{"formula": "intermetallic Sc2NbRh5", "sg": "Pbam", "xc": "DFT-r2SCAN", "R(450 nm) [%]": 51, "R(550 nm) [%]": 56, "R(633 nm) [%]": 57, "R(650 nm) [%]": 57}
{"formula": "intermetallic MgNiIr2", "sg": "Cm", "xc": "DFT-r2SCAN", "imaginary dielectric function ε2 (interband only) at 0.5 eV": 121, "imaginary dielectric function ε2 (interband only) at 0.75 eV": 78, "imaginary dielectric function ε2 (interband only) at 1 eV": 48, "imaginary dielectric function ε2 (interband only) at 1.25 eV": 36, "imaginary dielectric function ε2 (interband only) at 1.5 eV": 36, "imaginary dielectric function ε2 (interband only) at 2 eV": 29}
{"formula": "WFe2Pt", "sg": "I-4m2", "xc": "DFT-r2SCAN", "imaginary dielectric function ε2 (interband only) at 3 eV": 30, "imaginary dielectric function ε2 (interband only) at 5 eV": 9.0}
{"formula": "rubidium lithium uranium sulfide (Rb3LiU2S6)", "sg": "C2/m", "xc": "r2SCAN+rVV10", "abs(m_spin) on U (SOC) [μ_B]": 1.79, "total spin magnetization with SOC [μB per formula unit]": 3.76}
{"formula": "cesium metavanadate", "sg": "Pbcm", "xc": "r2SCAN shifted to the HSE06 gap", "threshold energy for direct absorption of 1 per micrometer [eV]": 4.76, "calculated absorption onset relative to the band gap [eV]": 0.05, "threshold energy for direct absorption of 10 per micrometer [eV]": 4.88, "direct absorption coefficient at 589 nm [per μm]": 0.00, "ideal solar cell efficiency for a 0.5 μm thick absorber with direct absorption only [%]": 0.0}
{"formula": "rubidium sodium osmium chloride (RbNaOsCl6)", "sg": "C2", "xc": "r2SCAN+rVV10", "cohesive energy Ec including the spin-orbit interaction [eV per atom]": 3.35}
{"formula": "W2Ga5", "sg": "P4/mbm", "xc": "DFT-r2SCAN", "Vzz(W) [×10²¹ V/m²]": -23.6, "η of the EFG at W": 0.35}
{"formula": "thallium mercury tin sulfide (Tl2HgSnS4)", "sg": "I-42m", "xc": "r2SCAN+rVV10", "mn* parallel to the (001) plane [m₀]": 0.67, "electron mass parallel to the c-axis [m₀]": 0.45}
{"formula": "CdTiTeO6", "sg": "P-31c", "xc": "r2SCAN shifted to the HSE06 gap", "threshold energy for direct absorption of 1 per micrometer [eV]": 4.49, "calculated absorption onset relative to the band gap [eV]": 0.53, "threshold energy for direct absorption of 10 per micrometer [eV]": 4.97, "direct absorption coefficient at 589 nm [per μm]": 0.00, "ideal solar cell efficiency for a 0.5 μm thick absorber with direct absorption only [%]": 0.0}
{"formula": "intermetallic PdBi", "sg": "P21/c", "xc": "DFT-r2SCAN", "palladium 4d density of states at the Fermi energy per eV per palladium atom": 0.26, "bismuth 6s density of states at the Fermi energy per eV per bismuth atom": 0.057, "bismuth 6p density of states at the Fermi energy per eV per bismuth atom": 0.49}
{"formula": "iron tin selenide (FeSn3Se)", "sg": "Pm-3m", "xc": "r2SCAN with spin–orbit coupling", "valence-band ΔSO [eV]": 0.15, "spin splitting of the valence band [meV]": 0.00, "spin-splitting parameter α of the valence band [eV Å]": 0.00, "spin-orbit-induced spin splitting in the conduction band [meV]": 0.00, "conduction-band spin-splitting coefficient α [eV Å]": 0.00}
{"formula": "intermetallic MgAg2Ga", "sg": "P4/mmm", "xc": "DFT-r2SCAN", "R(450 nm) [%]": 61, "R(550 nm) [%]": 78, "R(633 nm) [%]": 84, "R(650 nm) [%]": 84}
{"formula": "intermetallic La6RhIn2", "sg": "P-62m", "xc": "DFT-r2SCAN", "resistivity–mean free path product along the worst axis [×10⁻¹⁶ Ω m²]": 62.1}
{"formula": "titanium vanadium germanide (Ti2VGe2)", "sg": "P4/mbm", "xc": "DFT-r2SCAN", "net magnetization [Bohr magnetons per atom]": 0.00}
{"formula": "lanthanum nickel tin nitride (La2NiSnN)", "sg": "P21/m", "xc": "DFT-r2SCAN", "bulk modulus K [GPa]": 77}
{"formula": "CePdSn", "sg": "Pnma", "case": "119Sn Mössbauer spectrum", "xc": "DFT-r2SCAN", "δ(Sn) relative to CaSnO3 or SnO2 [mm/s]": 1.79, "Sn quadrupole splitting [mm/s]": -0.79, "Vzz(Sn) [×10²¹ V/m²]": 9.57, "η of the EFG at Sn": 0.05}